Calculated properties

Calculations on α-Ga$_{2}$O$_{3}$ (space group R$\bar{3}$c) with HSE03 yield a calculated band gap of 3.8 eV. When it is measured, the band gap is 5.1 eV (α, corundum).
With DFT (PBEsol), we obtain for In$_{2}$O (space group Pn$\bar{3}$m) (2 GPa) a volume of 21 Å³/atom.
Calculations on RbTl$_{2}$Bi (space group Fm$\bar{3}$m) with DFT (PBEsol) yield a calculated band gap of 0.0 eV.
With DFT (PBE), we obtain for cubic HfH$_{2}$ a lowest optical phonon at the zone centre (negative if imaginary) of 1067 cm⁻¹.
With PBE+D3(BJ), we obtain for La$_{2}$Ag$_{3}$Cu$_{3}$Al$_{4}$ (space group Amm2) (uniaxial [010] strain of +1.6%, laterally clamped) a density of states within about 0.4 eV of the Fermi level of 0.441 states/eV per atom.
Calculations on Ba$_{4}$HfSnZr$_{2}$O$_{12}$ (space group P4/mmm) with MACE-MPA-0 (machine-learned potential) yield an energy of formation of -3.2 eV/atom.
With LDA (VWN), we obtain for Mo$_{2}$CuNiAl$_{8}$ (space group P4/mmm) a calculated band gap of 0.0 eV.
Calculations on TaSi$_{3}$C$_{2}$Ge$_{2}$ (space group P3m1) with GFN1-xTB (tight binding) yield a density of states within about 0.2 eV of the Fermi level of 0.385 states/eV per atom.
Calculations on TaNbC (space group P3m1) (uniaxial [1$\bar{1}$00] strain of +2.4%) with DFT (PBE) yield a mean transverse strain of -0.629 %.
With DFT (PBEsol), we obtain for SrAl2PbO6 (space group R32) (at 12 GPa) a lattice constant a of 5.217 Å, a lattice constant c of 12.73 Å, a density of 7.385 g/cm³, a mean distance to the nearest neighbour of 1.944 Å and a mean distance from the Pb site to its 3 nearest neighbours of 2.146 Å.
With r2SCAN meta-GGA, we obtain for a two-dimensional crystal of MnBi$_{2}$Te$_{4}$ (biaxially strained in plane by +1.6%) a largest spin moment on one atom of 4.348 μB.
Calculations on SrSbP (space group P4/nmm) (+0.8% (001) biaxial strain) with PET-MAD-S 1.6 (machine-learned potential) yield an energy relative to the unstrained cell of 1.429 meV/atom and a mean in-plane stress, positive in tension of 0.982 GPa.
With DFT-LDA, we obtain for anatase HfO2 (space group I41/amd) (remark: doubtful) a hole mass (harmonic mean over directions) of 1.066 m_e.
Calculations on Au$_{2}$CuSn$_{3}$ (space group C2/m) (-3.6% (100) biaxial strain) with r2SCAN meta-GGA yield a lattice constant a of 13.60 Å, a lattice constant b of 4.153 Å, a lattice constant c of 8.831 Å, a density of 10.84 g/cm³, a mean distance to the nearest neighbour of 2.662 Å and a shortest distance from Au to its first shell of neighbours of 2.631 Å.
With WC, we obtain for Pt$_{5}$Pd$_{3}$Si$_{8}$ (space group Pm) (4.5 GPa) a density of states within about 0.4 eV of the Fermi level of 0.247 states/eV per atom.
With PET-OMAD-S (machine-learned potential), we obtain for BaPb$_{3}$ (space group R$\bar{3}$m) a volume of 33 Å³/atom.